[HSE06 hybrid DFT] ordered SnS₀.₂Se₀.₈ (I4/mmm), (100) surface, 6.3 Å film: work function = 4.2 eV
[DFT (PBEsol)] TiZn₃, (0001)-oriented slab, about 8 Å thick, with Pt for the outermost Zn: work function = 4.8 eV
[HSE06 hybrid DFT] Ca₂GeP₂ (Cmc2₁), (100) surface, 5.7 Å film (remark: doubtful): work function = 3.3 eV
[DFT-LDA] Mg₃AgCu₂ (P4/mmm), (110) surface, 8.8 Å film: work function = 4.0 eV
[HSE06 hybrid DFT] Sr₂P (R3̄m), (101̄1) surface, 11.2 Å film: work function = 2.2 eV
[rev-vdW-DF2] Si₄CGe₃ (P3m1), (112̄0) surface, 5.5 Å film: work function = 5.0 eV
[HSE06 hybrid DFT] NiCu₂Zn₃ (P3̄m1), (101̄0) surface, 10.6 Å film: work function = 4.3 eV
[HISS] CaInN, (100)-oriented slab, about 11 Å thick (on the ordered crystal's own axes), with Tl for the outermost In: work function = 3.3 eV
[HISS] Sc2PdSi2, (100) film, about 13 Å thick (on the ordered crystal's own axes), with Zr for the outermost Sc: work function = 3.7 eV
[DFT (PBEsol)] YScAgCu (P4mm), (110) surface, 9.5 Å film: work function = 3.4 eV
[sX-LDA] InAu2Sb (P-6m2), (11-20) surface, 8.6 Å film: work function = 4.7 eV
[HSE06 hybrid DFT] NbMnAs (P-62m), (10-10) surface, 5.6 Å film (remark: not the ground state): work function = 3.9 eV
[DFT-LDA] Ir2Co (C2/m), (001) surface, 12.0 Å film: work function = 5.2 eV
[MS1] Y2HfN3 (I4/mmm), (110) surface, 9.5 Å film (remark: doubtful): work function = 1.6 eV
[HSE06 hybrid DFT] EuGa (C2/m), (001) surface, 15.7 Å film: work function = 2.7 eV
[r2SCAN+SOC] ScAgZnAl (F4̄3m), (110) surface, 4.5 Å film: work function = 4.2 eV